| formula | symmetry | theory | lightness (L*) | a* value | b* value | C* (CIELAB color) |
|---|---|---|---|---|---|---|
| Li4 Pd1 Rh1 Tl2 | P4̄m2 | r2SCAN | 83 | 1 | 8 | 8 |